Q: What does HSE06 give for monoclinic Pb5 S5 Te1 Zn1 [Cm]?
A: The electron effective mass is 0.44 electron masses.

Q: What does r2SCAN+SOC give for tetragonal Al2 In2 P1 Sb3 [P-4m2]?
A: The electron effective mass is 0.08 electron masses.

Q: What does LAK give for trigonal Cd2 S1 Se3 Sn2 [P3m1]?
A: The electron effective mass is 0.75 electron masses.

Q: What does PBEsol give for tetragonal strontium silver oxide (SrAg2O2) [I4_1/amd]?
A: The electron effective mass is 0.96 electron masses.